Co0.25Zn0.75TiO3 [No. 148], random solid solution; r²SCAN+U; mixing energy 0.6 meV/atom; interaction parameter 0.016 eV per shared site; net spin moment 0.00 μB/atom
Ni0.625Cu0.375WO4 [P2/c], random alloy; r²SCAN+U; mixing energy 7.5 meV/atom; interaction parameter 0.193 eV per shared site; net spin moment 0.00 μB/atom
MgV0.25Al1.75O4 [No. 227], random solid solution; r²SCAN+U; mixing energy 6.6 meV/atom; interaction parameter 0.210 eV per shared site; net spin moment 0.00 μB/atom; density 3.66 g/cm³; volume above Vegard's law 0.1 %
Zn0.25Mn0.75Se [No. 216], random solid solution; DFT (r2SCAN); mixing energy 7.7 meV/atom; interaction parameter 0.082 eV per shared site; net spin moment 0.00 μB/atom; volume above Vegard's law 0.2 %